First-principles data

wolframite indium orthoniobate
functional: DFT-HSE06
magnetization M: 0.00 μB per atom

DyCuSn (space group #186)
functional: DFT-r2SCAN
remark: 4f moments left out
magnetization M: 0.00 μB per atom

SnSbSe (space group #12)
functional: rev-vdW-DF2
magnetization M: 0.00 μB per atom

Gd4Te7 (space group #115)
functional: DFT-r2SCAN
remark: the magnetic order is undecided
magnetization M: 2.55 μB per atom

Cu2BeGeTe4 (space group #82)
functional: r²SCANh
magnetization M: 0.00 μB per atom

Pr2PdO4 (space group #64)
functional: DFT-r2SCAN
remark: 4f moments left out
magnetization M: 0.00 μB per atom

Ti2NbBi (space group #131)
functional: DFT-PBEsol
magnetization M: 0.00 μB per atom

KNaGdTaO5 (space group P4/nmm)
functional: DFT-r2SCAN
remark: the magnetic order is undecided
magnetization M: 0.78 μB per atom